Calculated properties

[r2SCAN] hexagonal ScFe6Ge6 (space group P6/mmm, no. 191): mean formation energy of a set of vacancies = 1.14 eV
[r2SCAN] orthorhombic Pr5Pb2Bi2 (space group Cmce, no. 64): mean formation energy of a set of vacancies = 1.54 eV